With DFT-PBE, we obtain for a neutral Ge vacancy (3-fold site) in Ge4TeSe3 (R3m) (32-atom cell, from the pure elements) (remark: doubtful: it includes the strain energy of another functional's geometry) a formation energy of 0.25 eV.

With revPBE+D3(BJ), we obtain for a neutral vacancy on the O sublattice (V_O) (next to 3 Sn) in ordered Sn0.75Si0.25O2 (Cmmm) (24-atom supercell, elemental reference states) (remark: doubtful: it includes the strain energy of another functional's geometry) a formation energy of 4.08 eV.